Simulation summary

## dinickel silicide (Ni2Si) [Pnma, orthorhombic], under uniaxial strain of +2% in the [010] direction
SCAN+rVV10 results
calculated energy band gap: 0.0 eV
observed: unstrained Ni2Si (Pnma): band gap 0 eV (metallic, no gap)